compound	space group	functional	local spin moment on Gd [Bohr magnetons]
GdPt2	Fd-3m	optB86b-vdW	6.93